Calculated properties

beta1-Cu3Al [Fm-3m], +2% uniaxial strain along [001] / DFT-LDA / electronic density of states near the Fermi level (within about 0.2 eV) 0.255 states/eV per atom / mean Fermi velocity ⟨v_F⟩ 12.21 10⁵ m/s
trigonal ordered Ga₀.₅Al₀.₅N [P3m1] / PET-OMAD-S (machine-learned potential) (remark: without LO-TO splitting) / maximum zone-center phonon frequency (no LO-TO splitting) 692 cm-1
Na4Be4AsP3 [Imm2] / DFT (PBEsol) / formation enthalpy -0.4 eV per atom
rhombohedral ZrS₂ [R-3m] / rVV10 / V/N 23 Å³ per atom